harmonic transition-state theory on RPBE//rev-vdW-DF2 run on the reaction HCHO* → HCO* + H* on Ru(0001) precovered with 2.0 CH2CHCHCH2 per nm², 1.02 nm² cell finished: log10 of the forward rate constant in s⁻¹ at 200 °C = 11.7, log10 of the forward rate constant in s⁻¹ at 300 °C = 12.0, log10 of the forward rate constant in s⁻¹ at 400 °C = 12.2
harmonic transition-state theory on r2SCAN+rVV10//rev-vdW-DF2 run on elementary step Ir(CH2CHCH2)(CO)3* → Ir(CH2CCH2)(CO)3* + H* on CH2CHCH2-covered Ir(211) with 2.2 preadsorbed CH2CHCH2 per nm², 1.82 nm² cell (remark: the same calculation in rev-vdW-DF2 missed its lab check on clean surfaces' barriers; it may split as it lands; may be too fast, as any rise to the separated fragments isn't counted) finished: log10 of the forward rate constant in s⁻¹ at 200 °C = 11.2, log10 of the forward rate constant in s⁻¹ at 300 °C = 11.4, log10 of the forward rate constant in s⁻¹ at 400 °C = 11.5
harmonic transition-state theory on rev-vdW-DF2 run on reaction Rh(MeCp)* + O* → Rh* + cyclo[C(CH3)(O)CHCHCHCH]* on Rh(211) (remark: this method missed its lab check on barriers; an adsorbate's ring lies on the surface, and has nearly left its metal; the saddle is only one stage's, and another may be higher; a much lower path may exist; DFT didn't follow the whole path) finished: log10 of the forward rate coefficient in s⁻¹ per surface site at 200 °C, for unit coverages of the reactants = -9.9, log10 of the forward rate coefficient in s⁻¹ per surface site at 300 °C, for unit coverages of the reactants = -5.9, log10 of the forward rate coefficient in s⁻¹ per surface site at 400 °C, for unit coverages of the reactants = -3.1